First-principles data

At the HSE06 (partly with r2SCAN force constants) + T-matrix and Boltzmann transport level, Li in an interstitial position in α-Ga2O3 (charge +1, no free-carrier scattering, 1e20 defects/cm³) (remark: the same calculation in r2SCAN missed its lab check on dopants that give free carriers; the defect's scattering is probably a little low) shows a mean phonon scattering rate at 1.5 THz due solely to defect-induced IFC changes of 0.63 ns⁻¹, a mean phonon scattering rate at 2 THz due solely to defect-induced IFC changes of 2.0 ns⁻¹, a mean phonon scattering rate at 3 THz due solely to defect-induced IFC changes of 17 ns⁻¹, a mean phonon scattering rate at 4 THz due solely to defect-induced IFC changes of 61 ns⁻¹, a mean phonon scattering rate at 6 THz due solely to defect-induced IFC changes of 49 ns⁻¹ and a mean phonon scattering rate at 8 THz due solely to defect-induced IFC changes of 88 ns⁻¹. According to hybrid DFT (HSE06), A15 Mo3Pt (Pm-3n) (r2SCAN structure) (remark: the lattice has imaginary phonons at 295 K in one or more functionals) has a ⟨v_F⟩ of 5.08 ×10⁵ m/s. At the harmonic transition-state theory on optB88-vdW//rev-vdW-DF2 level, O2* → 2 O* on N/Ti-terminated TiN(100) (remark: the same calculation in rev-vdW-DF2 missed its lab check on barriers; no saddle was found on the path) shows a log10 k_fwd (s⁻¹) at 200 °C of 12.9, a log10 k_fwd (s⁻¹) at 300 °C of 13.0, a log10 k_fwd (s⁻¹) at 400 °C of 13.1, a base-10 logarithm of the per-site reverse rate constant in s⁻¹ at 300 °C and unit coverages of -15.9 and a log10 of the fraction of gas-phase collisions with the surface that lead to reaction at 300 °C of 0.0. According to DFT (r2SCAN), an In atom (neighbours O at 2.08, 2.12, 2.12, 2.16 and 2.39 Å; nearest metal Zn at 3.25 Å; 2.48 Å from the defect) at an O vacancy (charge +1; the missing O was bonded to 1 In, 1 Ga and 1 Zn; nearest metals Ga at 1.9 Å, Zn at 2.3 Å, In at 2.5 Å, Zn at 3.2 Å and In at 3.4 Å) in amorphous InGaZnO4 (a-InGaZnO4) (remark: a learned potential made the glass; it may ionize in a larger cell; this form is never the stable one in HSE06) has a s-orbital spin population in the atom's PAW sphere of 0.008 electrons, a p-orbital spin population in the atom's PAW sphere of 0.003 electrons and a local d spin magnetization in the PAW sphere of 0.001 electrons.